First-principles data

Al_Ga defect near the interface between amorphous Al2O3 and the amorphous InGaZnO4 beneath it (interface 2, depth 0.3 Å into a-InGaZnO4, 5 oxygen neighbors) was studied in DFT-HSE06 (remark: one site in one model; this method missed its lab check), where its isotropic part of the 17O hyperfine tensor at the atom with the largest spin, charge state +1 equals -63.3 MHz.
Within DFT-HSE06, O interstitial near the amorphous La2O3/amorphous SiO2 interface (depth of 1.8 Å in amorphous La2O3 from interface 1, 4 La neighbor(s) in charge state +2, 4 La neighbor(s) in charge state -2) (remark: one site in one model; the defect moves or rebonds away from this site; this method missed its lab check) is found to have an isotropic part of the 17O hyperfine tensor at the atom with the largest spin, charge state -1 of -75.2 MHz.
Within DFT-HSE06, an interface-adjacent O interstitial in the Al2SiO5/GaN(0001) heterostructure (1.3 Å into amorphous Al2SiO5 from interface 2 (N face, (000-1), of GaN against Al2SiO5), bonded to 2 Al + 1 Si at charge +2 and to 3 Al at charge -2) (remark: one site in one model; its depth differs with its charge; this method missed its lab check) is found to have an isotropic part of the 17O hyperfine tensor at the atom with the largest spin, charge state -1 of -53.5 MHz.
Within DFT-HSE06, O interstitial near the amorphous Al2O3/amorphous In3GaZn2O8 interface (2.6 Å into amorphous In3GaZn2O8 from interface 2, bonded to 1 O + 1 Zn at charge +1 and to 1 Ga + 1 In + 1 Zn at charge -2) (remark: one site in one model; this method missed its lab check) is found to have an isotropic part of the 17O hyperfine tensor at the atom with the largest spin, charge state +1 of -56.3 MHz.
Within DFT-HSE06, O interstitial near the Si(111) interface with SiO2 (depth of 5.6 Å in amorphous SiO2 from interface 2, 2 Si neighbor(s) in charge state 0, 2 Si neighbor(s) in charge state -2) (remark: one site in one model; the defect moves or rebonds away from this site; this method missed its lab check) is found to have an isotropic part of the 17O hyperfine tensor at the atom with the largest spin, charge state -1 of -42.5 MHz.
the oxygen interstitial (O_i) in the vicinity of the monolayer MoS2/a-HfO2 interface (layer: amorphous HfO2, distance from interface 2: 3.7 Å, bonded atoms: 1 Hf + 1 O (charge +1), 3 Hf (charge -2)) was studied in HSE06+D3(BJ) (remark: one site in one model; its depth differs with its charge; this method missed its lab check), where its isotropic part of the 17O hyperfine tensor at the atom with the largest spin, charge state -1 equals -47.9 MHz.
Within DFT-HSE06, interstitial O near the interface of amorphous HfO2 on amorphous InGaZn4O7 (0.3 Å into the amorphous HfO2 from interface 2, bonded to 1 O at charge +2, bonded to 1 Hf + 1 In + 1 Zn at charge -2) (remark: one site in one model; its depth differs with its charge; this method missed its lab check) is found to have an isotropic part of the 17O hyperfine tensor at the atom with the largest spin, charge state +2 of -41.1 MHz.
Within DFT-HSE06, interstitial O near the interface of SiO2 on the polar faces of GaN (0.1 Å inside GaN from interface 1, where its (0001) Ga face meets SiO2, bonds to 2 Si in charge state 0 and to 2 Ga in charge state -2) (remark: one site in one model; this method missed its lab check) is found to have an isotropic part of the 17O hyperfine tensor at the atom with the largest spin, charge state -1 of -29.4 MHz.
N_O defect near the interface between amorphous Al2O3 and the amorphous InGa3Zn2O8 beneath it (interface 1, depth 2.5 Å into a-InGa3Zn2O8, CN(Ga) = 2, CN(Zn) = 2) was studied in DFT-HSE06 (remark: one site in one model; this method missed its lab check), where its isotropic part of the 17O hyperfine tensor at the atom with the largest spin, charge state +2 equals -46.2 MHz.